DFT results

| formula | symmetry | system | method | remark | result |
|---|---|---|---|---|---|
| Au | Fm-3m, #225 | Be substituting for Au at an intrinsic stacking fault (ISF) on (111) | r2SCAN (VASP) | not checked against measurements; a lower structure may be missing | segregation energy (on the site nearest the fault plane, negative if bound) 0.003 eV; segregation energy (on the lowest site near the fault, negative if bound) -0.009 eV |
| restructured low-cristobalite SiO2(101) carrying NH2, after uptake of 2.5 HCl nm⁻² | - | removal of one surface atom as H2O(g), surface area of 1.63 nm² per cell | rev-vdW-DF2//r2SCAN+rVV10 | not checked against measurements; an upper bound; the surface is metastable, as it has a lower form | removal energy (at the easiest site found, with any ligands taken from the surface) 2.55 eV |
| uncoated rutile-phase SnO2(110) | - | ordered monolayer of the carboxylic acid C12H22O2 (R-COOH → RCOO* + H*, R = undec-10-enyl, H* on a surface anion) | r2SCAN+rVV10 on rev-vdW-DF2 geometries | not checked against measurements; sensitive to the slab's thickness; a small difference, which magnifies errors | reaction energy per added molecule (on going from 2.33 to 3.11 per nm², negative if favourable) -2.5 eV |
| tetragonal (P42/nmc) Hf0.5Zr0.5O2 with Ga on 12.5% of the cation sites and compensating vacancies on 3.12% of the O sites | - | clamped to the polar phase's (111) plane at -2% biaxial strain, in its own lowest orientation, one quasi-random Hf14Zr14Ga4O62 cell | r2SCAN+rVV10 | this method missed its lab check; the monoclinic phase is strongly distorted; the tetragonal cell is distorted, and is tetragonal only on average | energy relative to the monoclinic film -37.9 meV per formula unit |